We ran DFT-r2SCAN on AlFe₅B₂ (space group I4/mcm) and found that its density is 6.68 g/cm³, its energy above competing phases is 93 meV/atom, its cohesive energy is 5.07 eV/atom and its states at Fermi level is 0.51 per eV per atom.
We ran DFT-r2SCAN on Ag3VO4 (space group P-43n) and found that its net magnetic moment is 0.00 μB/atom.
We ran DFT-r2SCAN on Ru2FeSi (space group Fm-3m) and found that its net magnetic moment is 1.02 μB/atom.
We ran DFT-r2SCAN on Ge₅Si₃O₁₆ (space group P3₁21) and found that its density is 3.69 g/cm³, its energy above competing phases is 47 meV/atom and its cohesive energy is 5.51 eV/atom.
When SnFe₂CdAg₄O₈ (space group P1) is calculated with DFT-r2SCAN, the shear modulus is 13 GPa and the Young's modulus is 38 GPa.
When FeMn₂WZr₂ (space group Cmcm) is calculated with DFT-r2SCAN, the largest atomic moment is 2.97 μB, the magnetisation is 0.00 T, the size of the spin polarisation at Fermi level is 0.00 % and the lead of parallel spins over the best other order is -25 meV per magnetic atom.
We ran DFT-r2SCAN on Mg2ScV3N6 (space group C2/m) and found that its shear modulus is 175 GPa and its Young's modulus is 420 GPa.
We ran DFT-r2SCAN on a (130) slab of Ni₅SrP₃ (space group Cmcm) (NM calculation) and found that its surface energy is 1.31 J/m2.
When GaZnLi₃S₄ (space group P1) (NM calculation) is calculated with DFT-r2SCAN, the volume is 18.8 Å³/atom.
We ran DFT-r2SCAN on AlFeTi (space group Imma) and found that its volume is 14.4 Å³/atom.
We ran r2SCAN+rVV10 on Co2BPSe6 (space group P-1) and found that its volume is 18.9 Å³/atom.
We ran r2SCAN+U+rVV10 on Fe₂OAs₄F₂₅ (space group Pmc2₁) and found that its calculated band gap is 1.06 eV.
When Al₂PdBaO₅ (space group C2) is calculated with DFT-r2SCAN, the volume is 14.5 Å³/atom.
We ran DFT-r2SCAN on Sr₅GeP₂ (space group P2₁/c) and found that its calculated least direct gap is 0.63 eV.
When VHf₄C₃S₂ (space group P3̄m1) (j: 0.45, double counting: fixed, bands: r2scan, kelvin: 600) is calculated with r2SCAN+DMFT at 600 K with J = 0.45 eV and a fixed double counting, the magnetic ions' share of the states at the poorer edge of the gap by DMFT, taken as 0 if there is no gap or a wide band sets it is 0.00 %.
We ran DFT-r2SCAN on RuSi₂O₆ (space group P2₁) and found that its largest atomic moment is 1.02 μB, its magnetisation is 0.00 T and its size of the spin polarisation at Fermi level is 0.00 %.
We ran r2SCAN+U on Li₁₀Fe₆VP₈O₃₂ (space group P1) (element: Li) and found that its mean binding energy of the Li is 3.64 eV, its mean voltage for removing all the Li is 3.64 V, its swelling with the Li, against the emptied crystal is 7.7 %, its energy above rivals with all the Li removed is 72 meV per atom and its specific energy as a cathode for Li is 802 Wh/kg.
When Mn3In2Al4Te7Se5 (space group Pmm2) is calculated with r2SCAN+rVV10, the net magnetic moment is 0.00 μB/atom.
When AuYBaTe₃ (space group Cmcm) is calculated with r2SCAN+rVV10, the shear modulus is 19 GPa and the Young's modulus is 50 GPa.
We ran DFT-r2SCAN on NiLaB (space group Pbca) and found that its density is 6.75 g/cm³, its energy above competing phases is 11 meV/atom, its cohesive energy is 5.34 eV/atom and its states at Fermi level is 0.50 per eV per atom.
We ran DFT-r2SCAN on a (010) slab of GaFe₂Sm₆ (space group Immm) and found that its surface energy is 1.06 J/m2.
When Fe2CuGe (space group P-3m1) is calculated with DFT-r2SCAN (remark: the magnetic order is undecided), the net magnetic moment is 0.00 μB/atom.
We ran DFT-r2SCAN on TaCsS₄ (space group Cm) and found that its formation energy is -1.09 eV/atom.
We ran DFT-r2SCAN on SiO (space group I4/mcm) and found that its formation energy is -1.92 eV/atom. As measured, SiO (amorphous) has a formation enthalpy of -103 kcal/mol.
We ran DFT-r2SCAN on AlMo4N5 (space group I4/mmm) and found that its density is 8.23 g/cm³, its energy above competing phases is 274 meV/atom, its cohesive energy is 5.49 eV/atom and its states at Fermi level is 0.45 per eV per atom.
We ran DFT-r2SCAN on Al₃CuO₅ (space group P1̄) and found that its net magnetic moment is 0.00 μB/atom.
We ran DFT-r2SCAN on Zn₃Mg₅CaP₆ (space group P31m) and found that its formation energy is -0.75 eV/atom.
When CoSr₂Se₄ (space group P2₁/c) is calculated with DFT-r2SCAN (remark: the magnetic order is undecided), the largest atomic moment is 1.26 μB.
When Zr2W2Mn3 (space group P6/mmm) is calculated with DFT-r2SCAN, the formation energy is -0.02 eV/atom.
When SrMnC₂O₆ (space group R3̄) is calculated with r2SCAN+U, the density is 3.59 g/cm³ and the energy above competing phases is 19 meV/atom.
When Mn₂Te₃ (space group P3̄1c) is calculated with DFT-r2SCAN, the calculated band gap is 0.00 eV.
We ran DFT-r2SCAN on Ga₆CrTi₁₁ (space group P3̄1m) and found that its shear modulus is 73 GPa and its Young's modulus is 180 GPa.